Simulation summary

Task: estimate the r²SCAN result for α-LiNH2 [I-4].
Answer: net spin moment 0.0 μB/atom

Q: What does r²SCAN give for Li2CdSb [Fm-3m]?
A: The photon-energy span of the optically clear window above the lowest-lying plasmon mode is 0.00 eV, the spectral width of the hyperbolic region is 0.00 eV, the C*_ab is 10, the CIE 1976 lightness (L*) is 79, the color coordinate a* is -8 and the b* component in CIE L*a*b* color space is -6.

Q: What does r²SCAN give for Li3WAl4 [Im-3m]?
A: The lowest principal value of ρ_e-ph at 300 K from the r2SCAN functional is 24.97 μΩ-cm, the maximum-to-minimum directional resistivity ratio from the r²SCAN functional is 1, the electrical resistivity due to phonon scattering at 77 K, calculated with Ziman's formula and the r2SCAN functional is 3.66 μΩ-cm, the r2SCAN relative temperature coefficient of the electron-phonon resistivity, d(ln ρ)/dT, at 300 K is 0.376 % per K, the Drude relaxation time at 300 K (r2SCAN) is 7.3 fs and the plasma energy ħω_p (r2SCAN) is 5.17 eV.

Q: What does r²SCAN give for AgAlTi2S6 [P-31m]?
A: The calculated minimum direct energy gap is 0.80 eV.